DFT results

formula; case; method; remark; In 1s BE shift (initial state only) vs. mean In BE of the defect-free film [eV]; change in the atom's initial-state In 1s binding energy on introducing the defect [eV]
amorphous InGaZnO4; "In atom (with a share of the trapped electrons; neighbours O at 2.11, 2.17 and 2.25 Å; nearest metal Zn at 2.56 Å; 3.93 Å from the defect) at interstitial H (charge -1; as a hydroxyl; nearest metals Ga at 2.3 Å, In at 2.4 Å, Ga at 2.4 Å, Ga at 2.6 Å and In at 3.0 Å)"; DFT-r2SCAN; "not checked against measurements; a learned potential made the glass; metals trap two of the electrons, and in HSE06 such forms are almost never as stable as charge +1; includes a lasting rearrangement of the glass; without the cell's charged background, about 0.2 eV higher per unit of positive charge; with the core hole its sign may differ"; 0.12; 0.09